First-principles data

Crystal & Symmetry & Case & Functional & Remark & Result \\
\hline
cesium lithium tantalum sulfide CsLi₂TaS₄ & I4̄2m, tetragonal & - & HSE06 & - & highest zone-center phonon frequency of the computed cell 440.5 cm⁻¹ \\
half-Heusler lithium zinc arsenide & - & - & PBEsol & - & highest zone-center phonon frequency of the computed cell 333.3 cm⁻¹ \\
iron titanium fluoride FeTiF₆ & P1̄, triclinic & - & CHGNet 0.3.0 (machine-learned potential) & not the ground state & highest zone-center phonon frequency of the computed cell 630.1 cm⁻¹ \\
Rb2AcYS4 & P2/m & - & PBEsol & - & highest zone-center phonon frequency of the computed cell 260.7 cm⁻¹ \\
strontium copper sulfide SrCu₃S₄ & Cmmm, orthorhombic & - & MACE-MPA-0 (machine-learned potential) & - & highest zone-center phonon frequency of the computed cell 310.1 cm⁻¹ \\
radium barium selenide RaBa₂Se₃ & P3̄m1, trigonal & - & PBEsol & doubtful: it relaxed to a cell whose proportions differ from the given one's by over 8% & highest zone-center phonon frequency of the computed cell 151.7 cm⁻¹ \\
NaScSe2 & R3m & - & r2SCAN & - & highest zone-center phonon frequency of the computed cell 296.2 cm⁻¹ \\
CsLiSnBr₄Cl₂ & C2, monoclinic & - & HSE06 & - & highest zone-center phonon frequency of the computed cell 290.5 cm⁻¹; mixing energy relative to CsLiSnCl₆ and CsLiSnBr₆ in the P312 structure 0.027 meV atom⁻¹ \\
BaMgSe2 & Cm & - & r2SCAN & - & highest zone-center phonon frequency of the computed cell 255.7 cm⁻¹ \\
ordered Si₀.₇₅Ge₀.₂₅C & P4̄3m, cubic & - & r2SCAN & - & highest zone-center phonon frequency of the computed cell 819.3 cm⁻¹; mixing energy relative to SiC and GeC in the F4̄3m structure 5.812 meV atom⁻¹ \\
Hf4Ni4AlGaSb2 & I-4 & - & r2SCAN & - & highest zone-center phonon frequency of the computed cell 327.5 cm⁻¹; mixing energy relative to Hf₂Ni₂AlSb and Hf₂Ni₂GaSb in the I4̄2d structure 0.182 meV atom⁻¹ \\
CuInSO & C2/m, monoclinic & - & r2SCAN+D3(BJ) & - & highest zone-center phonon frequency of the computed cell 610.3 cm⁻¹; mixing energy relative to CuInO₂ and CuInS₂ in the R3̄m structure 46.12 meV atom⁻¹ \\
SrAl4S7 & C2/c & - & r2SCAN & - & highest zone-center phonon frequency of the computed cell 526.9 cm⁻¹ \\
Ba₅SrB₂P₂O₆ & P6̄m2, hexagonal & - & r2SCAN & - & highest zone-center phonon frequency of the computed cell 1217 cm⁻¹; mixing energy relative to Sr₃BPO₃ and Ba₃BPO₃ in the P63/mmc structure 1.567 meV atom⁻¹ \\
ordered Cd₀.₅Hg₀.₅S & C2, monoclinic & - & r2SCAN+D3(BJ) & - & highest zone-center phonon frequency of the computed cell 332.1 cm⁻¹ \\
Cs₂KInBr₃Cl & Pm, monoclinic & - & r2SCAN & - & highest zone-center phonon frequency of the computed cell 119.7 cm⁻¹; mixing energy relative to Cs₂KInBr₄ and Cs₂KInCl₄ in the P2/m structure 1.315 meV atom⁻¹ \\
NaLiCuPS₄ & I4̄, tetragonal & - & r2SCAN & - & highest zone-center phonon frequency of the computed cell 522.5 cm⁻¹ \\
B₂AsP & Pmc2₁, orthorhombic & - & r2SCAN & - & highest zone-center phonon frequency of the computed cell 787.9 cm⁻¹; mixing energy relative to BP and BAs in the P63mc structure 8.456 meV atom⁻¹ \\
Rb3CO3F & P63/m & - & r2SCAN & - & highest zone-center phonon frequency of the computed cell 1406 cm⁻¹ \\
chalcopyrite silver indium selenide & - & - & WC & - & highest zone-center phonon frequency of the computed cell 207.0 cm⁻¹ \\
Ti₂N₂O & Cmc2₁, orthorhombic & - & r2SCAN & - & highest zone-center phonon frequency of the computed cell 879.7 cm⁻¹ \\
SnSiGe2 & P-4m2 & - & PET-OMAD-S (machine-learned potential) & - & highest zone-center phonon frequency of the computed cell 357.6 cm⁻¹; mixing energy relative to SiGe and SnGe in the F4̄3m structure 38.44 meV atom⁻¹ \\
indium bismuth sulfide InBiS₂ & C2/m, monoclinic & at a pressure of 8 GPa & SevenNet-l3i5 (machine-learned potential) & - & highest zone-center phonon frequency of the computed cell 347.4 cm⁻¹ \\
SnS2 & I-42d & - & PBEsol & - & highest zone-center phonon frequency of the computed cell 358.6 cm⁻¹ \\
Na₃LiCl₂I₂ & C2, monoclinic & - & r2SCAN & - & highest zone-center phonon frequency of the computed cell 350.4 cm⁻¹; mixing energy relative to Li₂ClI and Na₂ClI in the I4̄2d structure -0.431 meV atom⁻¹ \\
MgCd₂SeTe₂ & P3m1, trigonal & - & r2SCAN & - & highest zone-center phonon frequency of the computed cell 254.0 cm⁻¹ \\
ordered LaSn₀.₅Ge₀.₅ & Pm, monoclinic & - & SevenNet-l3i5 (machine-learned potential) & - & highest zone-center phonon frequency of the computed cell 145.0 cm⁻¹; mixing energy relative to LaSn and LaGe in the Cmcm structure 20.87 meV atom⁻¹ \\
Ag2HgSnSe2S2 & C2 & - & r2SCAN & - & highest zone-center phonon frequency of the computed cell 324.5 cm⁻¹; mixing energy relative to Ag₂HgSnS₄ and Ag₂HgSnSe₄ in the I4̄2m structure 0.062 meV atom⁻¹ \\
Sc3In3Al2N8 & P2/m & - & r2SCAN+D3(BJ) & - & highest zone-center phonon frequency of the computed cell 686.3 cm⁻¹ \\
RbScZnBr₄Cl₂ & C2, monoclinic & - & PBEsol & - & highest zone-center phonon frequency of the computed cell 297.5 cm⁻¹; mixing energy relative to RbScZnBr₆ and RbScZnCl₆ in the P312 structure 0.179 meV atom⁻¹ \\
NbIO₄F₂ & P1, triclinic & - & optB88-vdW & - & highest zone-center phonon frequency of the computed cell 835.4 cm⁻¹ \\
intermetallic NiPdIn₄ & P4/mmm, tetragonal & - & HSE06 & - & highest zone-center phonon frequency of the computed cell 182.2 cm⁻¹; mixing energy relative to PdIn₂ and NiIn₂ in the Fm3̄m structure 3.187 meV atom⁻¹ \\